Calculated properties

r2SCAN gives monoclinic KAcPdO$_3$ (C2/m) an energy of formation of -2.14 eV/atom.